First-principles data

Task: estimate the r²SCAN+rVV10 result for lutetium-doped zinc blende GaN, 4.17 at.% on the cation sublattice (zero external stress, random alloy modelled by one Ga46Lu2N48 SQS).
Answer: Ga effective coordination number 4.0, average first-shell bond length of Ga 1.948 Å, Lu effective coordination number 4.0, average first-shell bond length of Lu 2.135 Å, N effective coordination number 4.0 and average first-shell bond length of N 1.952 Å

Task: estimate the HSE06 result for interstitial oxygen in amorphous indium gallium zinc oxide (In:Ga:Zn = 1:1:4) (where, in charge state 0, a peroxide bond joins an O lying 2.00 Å from Zn and 2.23 Å from In to an O lying 1.97 and 1.98 Å from two Zn atoms) (remark: a learned potential made the glass; not checked against measurements, and a related check on crystals missed; one site in one model; includes a lasting rearrangement of the glass).
Answer: (0/2−) defect level above the top of the valence band 1.39 eV

Task: estimate the HSE06-D3(BJ)//r²SCAN+rVV10 with a CCSD(T) cluster correction result for the etch step (*O)SiF3 + CF4(g) → *OCF3 + SiF4(g) (CF4 breaking the last Si-O back bond; once the site has reacted with 2 HF) on amorphous SiO2 with a surface OH density of 4.1 nm⁻² (reaction site: Si, initial bonds to F: 1.56, 1.57 and 1.57 Å, to O: 1.60 Å, bond broken: 1.60 Å, cell area: 1.45 nm²) (remark: not checked against measurements; one patch of a glass that a learned potential made; one site of one small amorphous model; the surface is metastable, as it has a lower form).
Answer: E_ads of the reactant (negative if bound) -0.19 eV, reaction energy from separated reactants to separated products 0.14 eV and reaction energy from separated reactants to adsorbed products -0.11 eV

Q: What does HSE06 give for ZrO2:(La,Ta) in the polar Pca2₁ phase, on 6.25% and 6.25% of cation sites respectively (zero external stress, random alloy modelled by one Zr28La2Ta2O64 SQS) (remark: not checked against measurements)?
A: The calculated VBM–CBM gap (counting any defect levels) is 5.27 eV.

Q: What does r²SCAN+rVV10 give for an F atom (bonded to Mo, and to In of the surface; one of 2 alike) of intact adsorbed MoF6 on amorphous InGaZnO4 with 6.9 OH per nm² (coverage 0.86 per nm²) (remark: one small patch, and a learned potential made the glass; the surface is metastable, as it has a lower form; at best metastable, as a reacted form is lower; a bond of the surface opens)?
A: The r(F-Mo) is 2.09 Å, the d(F–In_surf) is 2.18 Å and the Δz above the uppermost heavy atom of the adsorbate-free surface is 0.1 Å.

Q: What does binary-encounter-Bethe (BEB) theory on Hartree-Fock orbitals with an ωB97M-V threshold give for gaseous ZnMe(NC4H8) (name: methyl(pyrrolidino)zinc) (remark: not checked against measurements)?
A: The peak value of the total electron ionisation cross-section Q_ion is 18.0 Å² and the electron ionization (EI) cross-section peak energy is 77 eV.

Q: What does transition-state theory on optB88-vdW//r²SCAN+rVV10 (no better than guessing on published processes) give for the initial uptake of trimethylgallium after the inhibitor (dimethylamino)trimethylsilane (100 Pa; a full layer wherever it stays) on pristine Mo(110) compared to a-Al2O3 with a surface OH density of 7.2 per nm² (p_precursor = 10 Pa) (remark: r2SCAN+rVV10 missed its lab check on sticking probabilities; first steps on ideal surfaces, not a film's selectivity; one patch of a glass that a learned potential made; the slab has a lower form; this approach missed its lab check on selectivity; uptake on Mo(110) is rough)?
A: The log10(R_Mo(110)/R_Al2O3) for uptake at 150 °C is 8.3.

Task: estimate the optB88-vdW//rev-vdW-DF2 result for AlH(CH3)2Cl(ads) + Ti(CH3)Cl2(ads) → Ti(CH3)2Cl2(ads) + AlH(CH3)Cl(ads) on Al-terminated γ-TiAl(110) (remark: the same calculation in rev-vdW-DF2 missed its lab check; a bond is so stretched that an adsorbate may be little more than its pieces; close to its periodic image, so may depend on the cell's size; a lower path, on which other bonds change too, may exist; the barrier may be far too high, as the path may not begin at the reactant's lowest pose; only an estimate, as no saddle converged).
Answer: barrier height from the separately adsorbed reactants 0.71 eV

Task: estimate the r²SCAN with HSE06 band edges result for interstitial Fe in monoclinic ZrO2 in P21/c (remark: a lower state may be missing; a further charge may be stable).
Answer: most positive thermodynamically stable charge state 4 e

Task: estimate the ωB97X-D3(BJ) result for gaseous Si(O)(OSiH3)2.
Answer: dipole moment 2.97 D

Task: estimate the r²SCAN+rVV10//rev-vdW-DF2 result for the reaction HCOOH* → HCO* + OH* on Ru(0001) precovered with 1.9 (Cp) per nm² (1.59 nm² cell) (remark: the same calculation in rev-vdW-DF2 missed its lab check on clean surfaces' barriers; a reactant or product has no intact minimum; the top lies below the separated reactants or products).
Answer: reaction barrier measured from the adsorbed reactant -0.05 eV

Q: What does PBEsol on r²SCAN geometries give for silicon impurity atoms dissolved in titanium in P6_3/mmc, No. 194 (remark: the same calculation in r2SCAN missed its lab check on differences between solutes)?
A: The activation energy for vacancy-mediated diffusion at equilibrium, referenced to the most stable site is 3.29 eV.

Task: estimate the rev-vdW-DF2 result for dissociation of adsorbed SiH3OC(CH3)(CHC(CH3)(O)) into adsorbed SiH2OC(CH3)(CHC(CH3)(O)) and an adsorbed H atom on the Co/Si-terminated (110) surface of CoSi2 (remark: this method missed its lab check; a lower, chelated state may have been missed; it probably has a faster way to split).
Answer: reaction barrier measured from the adsorbed reactant 0.28 eV

Task: estimate the DD-RSH-CAM result for Hf_Sn in α-stannous oxide in P4/nmm, No. 129 (remark: this charge state isn't settled).
Answer: minimum Hf–O interatomic distance in charge state +2 2.02 Å, Hf dopant offset from the lattice site at q = +2 0.17 Å, minimum Hf–O interatomic distance in charge state +1 2.04 Å and Hf dopant offset from the lattice site at q = +1 0.25 Å

Task: estimate the harmonic transition-state theory on rev-vdW-DF2 result for CHNHC* → CNHC* + H* on Ni(111) (remark: this method missed its lab check on barriers).
Answer: log10 of the rate constant of the forward reaction in s⁻¹ at 200 °C 4.5, log10 of the rate constant of the forward reaction in s⁻¹ at 300 °C 6.0, log10 of the rate constant of the forward reaction in s⁻¹ at 400 °C 7.1 and lg(k_rev/s⁻¹) at 300 °C, site-normalised, unit coverages 6.9

Task: estimate the PBE0-D3(BJ)//ωB97X-D3(BJ) result for the dissociation of gaseous FeCl(CO)3 into FeCl(CO)2 and CO (remark: not checked against measurements; a ground state's spin is unsure).
Answer: 0 K bond dissociation energy 0.74 eV

Q: What does RPBE on rescaled rev-vdW-DF2 geometries give for one substitutional iodine atom on the titanium sublattice 2.8 Å beneath the Si/Ti-terminated (131) facet of TiSi2 in the C54 structure (a < b < c setting, I relaxes off-site) (remark: the same calculation in rev-vdW-DF2 missed its lab check on pure metals; a host atom moved far off its site; metastable, as a structure with a displaced host atom lies over 1 eV lower)?
A: The I_Ti defect formation energy with chemical potentials fixed by gas-phase HI minus ½ H2 for I and the elemental solid for Ti is 6.21 eV.

Task: estimate the optB88-vdW//rev-vdW-DF2 result for CH3C(CH2)OH(ads) → CH3C(CH)OH(ads) + H(ads) on RhAl(110) with mixed Al/Rh termination (remark: not checked against measurements).
Answer: reaction energy with each species adsorbed separately 0.04 eV

Q: What does optB88-vdW//r²SCAN+rVV10 give for an inhibitor layer of butylphosphonic acid (bound by BuPO3H2 + OH* → PC4H10O3* + H2O) on amorphous Al2O3 with 7.2 OH/nm² (cell footprint 1.11 nm²) (remark: r2SCAN+rVV10 missed its lab check on layers' densities and losses; one patch of a glass that a learned potential made; the slab has a lower form)?
A: The stepwise reaction energy per added molecule for a coverage increase from 0 to 0.9 molecules/nm² is -1.74 eV, the stepwise reaction energy per added molecule for a coverage increase from 0.9 to 1.8 molecules/nm² is -1.50 eV, the stepwise reaction energy per added molecule for a coverage increase from 1.8 to 2.7 molecules/nm² is -1.36 eV, the stepwise reaction energy per added molecule for a coverage increase from 2.7 to 3.6 molecules/nm² is -0.89 eV, the stepwise reaction energy per added molecule for a coverage increase from 3.6 to 4.5 molecules/nm² is -0.99 eV and the stepwise reaction energy per added molecule for a coverage increase from 4.5 to 5.4 molecules/nm² is -1.32 eV.

Q: What does r²SCAN-D4//ωB97X-D3(BJ) give for the gas-phase dissociative ionization e⁻ + TaEtCl → TaCl + C2H5⁺ + 2 e⁻ (remark: not checked against measurements; a ground state's spin is unsure)?
A: The 0 K thermochemical threshold energy is 11.62 eV.

Task: estimate the r2SCAN result for an O atom (bonded to 4 In; 2.86 Å from the defect) at an O vacancy (charge +2; the missing O was bonded to 3 In; nearest metals In at 2.0 Å, In at 2.3 Å, In at 2.7 Å, In at 3.2 Å and In at 3.3 Å) in amorphous In-Zn-O with In:Zn = 5:1 (remark: not checked against measurements; a learned potential made the glass; without the cell's charged background, about 0.2 eV higher per unit of positive charge; with the core hole its sign may differ).
Answer: initial-state O 1s core-level binding energy shift relative to the O average in the defect-free film 0.09 eV and initial-state oxygen 1s core-electron binding energy minus that of the same atom without the defect 0.20 eV

Task: estimate the PBEsol result for zinc blende AlN with Ca on 8.33% of the cation sites and Ta on 4.17% of the cation sites (stress-free, one quasi-random Al42Ca4Ta2N48 cell) (remark: not checked against measurements).
Answer: a-axis lattice parameter 4.464 Å

Q: What does LAK on r²SCAN geometries give for an O atom (bonded to 2 In and 1 Zn; 2.87 Å from the defect) at an O vacancy holding two H (charge 0; as two H on metals; the missing O was bonded to 3 In and 1 Zn; nearest metals In at 2.0 Å, In at 2.2 Å, In at 2.3 Å, Zn at 3.1 Å and Ga at 3.6 Å) in amorphous In-Ga-Zn oxide (In:Ga:Zn = 2:1:1) (remark: such values missed their lab check; a learned potential made the glass)?
A: The oxygen-17 quadrupolar coupling C_Q is 2.63 MHz.

Q: What does HSE06 give for wurtzite-structure AlN containing 4.17 at.% magnesium and 4.17 at.% titanium relative to total cations (zero external stress, random alloy modelled by one Al44Mg2Ti2N48 SQS) (remark: the same calculation in r2SCAN+rVV10 missed its lab check)?
A: The squared thickness-mode coupling factor k_t² is 8.0 %.